crystal	symmetry	case	functional	remark	result
Si	Fd-3m	(310) surface plane, stepped cleavage, slab 18.1 Å thick, in-plane lattice vectors of 10.18 and 10.18 Å at 115° to each other, silicon atom 0.64 Å deeper than the top atom of one face	r2SCAN	-	net Bader charge 0.02 e; shortest Si-Si interatomic distance 2.413 Å
BAs	F-43m	(111) surface plane, 19.3 Å slab, cut between atomic planes 2.07 Å apart, with B outermost on one side and As on the other, reconstructed in a cell of 3.38 × 5.86 Å, on the side cut with As outermost, for the outermost As atom	r2SCAN	may depend on the slab's thickness	net Bader charge -0.18 e; nearest As–B separation 2.044 Å